DFT results

Calculations on the reaction N-H* + butanal → N-(butanal·H)* on AlN(0001), with NH2 on three in four of the top Al atoms and NH3 on the rest (1.00 nm² cell) with optB88-vdW//r2SCAN+rVV10 (remark: not checked against measurements; the polar slab has an unscreened field) yield a reaction energy before product desorption, relative to the separated reactants of 0.04 eV.
Calculations on the reaction Ge2H6(g) + H* → GeH3* + GeH4(g) (exchange with a surface group; the molecule's Ge atom gives one of its own H atoms to the leaving group, and takes the surface's) at a surface Si atom on H-covered Si(001)-2×1, strained by +3.0% in its plane (surface cell area 2.51 nm²) with r2SCAN+rVV10 (remark: not checked against measurements) yield an E<sub>ads</sub> of the unreacted molecule (negative = bound) of -0.38 eV, an overall reaction energy, from separated reactants to separated products of -0.15 eV, a reaction energy from separated reactants to adsorbed products, before desorption of -0.31 eV and an E<sub>des</sub> of the gaseous product of 0.16 eV.